First-principles data

When SiHCl3* → SiCl3* + H* on Br-precovered, Si-terminated TaSi2(10-12) (7.9 Br/nm²) (1.53 nm² cell) is calculated with harmonic transition-state theory on RPBE//rev-vdW-DF2 (remark: the surface itself rearranges; the layer has a lower arrangement that the search missed; the barrier may be too high, as the path starts above the reactants' lowest state; the layer rearranges into a higher form than its reference, and a lower one may exist; may include a further rebuilding of the surface; may be too fast, as any rise to the separated fragments isn't counted; the reactant is unbound in this method, so this means little), the log10(k1/s⁻¹), forward step, T = 200 °C is -17.8, the log10(k1/s⁻¹), forward step, T = 300 °C is -12.5 and the log10(k1/s⁻¹), forward step, T = 400 °C is -8.7. When the reaction Ru(PhEt)(chd)* + O* → Ru(PhEt)* + cyclo[CH(O)CH2CH2CHCHCH]* on Ru(10-15) (PhEt: ethylbenzene, chd: 1,3-cyclohexadiene) is calculated with harmonic transition-state theory on RPBE//rev-vdW-DF2 (remark: a bond is so stretched that an adsorbate may be little more than its pieces; an adsorbate's ring lies on the surface, and has nearly left its metal; the saddle is only one stage's, and another may be higher; the barrier may be too low, as DFT didn't follow the whole path; the barrier may be far too high, as the path may not begin at the reactant's lowest pose; the path may not begin at the reactant's pose; DFT didn't follow the whole path; the saddle is mainly another motion than the bond's breaking), the 200 °C forward rate constant per site at unit coverages, log10(k/s⁻¹) is -18.6, the 300 °C forward rate constant per site at unit coverages, log10(k/s⁻¹) is -13.2 and the 400 °C forward rate constant per site at unit coverages, log10(k/s⁻¹) is -9.3.